First-principles data

Crystal  Case  Method  Remark  log10 of the prefactor of the reaction from the adsorbed state in s⁻¹ at 250 °C  log k (base 10, k in s⁻¹) for the surface reaction from the adsorbed state at 250 °C
clean (0001) facet of Ru  reaction Hf(NMe2)4 → Hf(NMe2)3* + NMe2* (Hf(NMe2)4 = tetrakis(dimethylamido)hafnium) at a full inhibitor layer of butylphosphonic acid (bound by BuPO3H2 → PC4H10O3* + ½ H2; 5.7 per nm²), less one molecule per cell,, 1.57 nm² slab cell, gas phase at 10 Pa  transition-state theory on r2SCAN+rVV10  not checked against measurements; a surface atom is drawn up, over an unknown barrier; from a constrained structure, not a true saddle; the reference layer relaxed to a lower form; with estimated vibrations  8.6  -52.1
clean (110) facet of W  reaction [C6H13S]* + HfCp(NMe2)3 → NMe2* + [C6H13S]Hf(C5H5)(NMe2)2 (HfCp(NMe2)3 = (cyclopentadienyl)tris(dimethylamido)hafnium) at a full inhibitor layer of hexanethiol (bound by HexSH → C6H13S* + ½ H2; 6.1 per nm²), 1.48 nm² slab cell, gas phase at 10 Pa  transition-state theory on r2SCAN+rVV10  not checked against measurements; from a constrained structure, not a true saddle; with estimated vibrations  8.2  -125.4